{"compound": "tetragonal lead difluoride", "space_group": "P4/nmm, #129", "experimental value": "PbF2 (CaF2 type, Fm-3m): band gap 5.0 eV (approximate)", "method": "WC", "calculated band gap E_g [eV]": 3.85}
{"compound": "C6H10Cl4N4Pt", "space_group": "P-1", "method": "MS0", "calculated band gap E_g [eV]": 2.67}